Computed values

zinc-blende indium phosphide, pair made of phosphorus-site selenium and phosphorus-site carbon, charge 0, atom: Se with 4 In at 2.71 to 2.80 Å, part of the defect
functional: r²SCAN
ground-state q_Bader(Se): -0.78 e

cubic zinc selenide, zinc-site scandium, charge +1, atom: Se with 3 Zn at 2.50 Å and 1 Sc at 2.56 Å, 2.6 Å from the defect
functional: r²SCAN
ground-state q_Bader(Se): -0.95 e
Δq_Bader(Se) relative to the pristine bulk: -0.15 e